We ran r2SCAN+rVV10//rev-vdW-DF2 on the reaction Si2H6* → SiH3SiH2* + H* on Si-terminated CoSi2(111) precovered with 9.9 Cl per nm² (1.12 nm² cell) (remark: the same calculation in rev-vdW-DF2 missed its lab check on clean surfaces' barriers; the layer has a lower arrangement that the search missed; the surface itself rearranges; the layer rearranges into a higher form than its reference, and a lower one may exist; may include a further rebuilding of the surface; a lower path may have been missed) and found that its E_a,app (from the gas-phase reactant) is 1.81 eV. When the dissociation of adsorbed AlI3 into adsorbed AlI2 and I on Al/Ni-terminated NiAl(110) with 7.5 preadsorbed Cl atoms per nm² (0.94 nm² cell) is calculated with r2SCAN+rVV10//rev-vdW-DF2 (remark: the same calculation in rev-vdW-DF2 missed its lab check on clean surfaces' barriers; the saddle has no imaginary mode on a rigid slab; any barrier to entering the layer is left out), the E_a,app (from the gas-phase reactant) is -0.93 eV. We ran RPBE//rev-vdW-DF2 on the reaction AlH3(N(CH3)3)* → AlH2(N(CH3)3)* + H* on Al-terminated Al3Ta(110) precovered with 7.2 CH3 per nm² (1.4 nm² cell) (remark: the layer has a lower arrangement that the search missed; any barrier to entering the layer is left out; only an estimate, as no saddle converged) and found that its E_a,app (from the gas-phase reactant) is 0.57 eV. We ran RPBE//rev-vdW-DF2 on the elementary step RhCl(PF3)2* → RhCl(PF3)* + PF3* on Rh(211) at an B precoverage of 11.2 nm⁻² (1.78 nm² cell) (remark: the surface itself rearranges) and found that its E_a,app (from the gas-phase reactant) is -2.08 eV.